DFT results

When ZrPt2Zn [P4/mmm] is calculated with SevenNet-0 (machine-learned potential), the bulk modulus is 196 GPa.